Calculated properties

Crystal & Symmetry & Case & Functional & Mean nearest-neighbour distance [angstrom] & Average nearest-neighbor distance at the 12-coordinate Eu site [angstrom] \\
\hline
SrEuAu2P2 & Imm2 & on the lattice of SrCaAu2P2 & GGA-PBEsol & 2.687 & 3.189 \\